alpha-quartz SiO$_2$ / HSE / magnetization M 0.00 μB/atom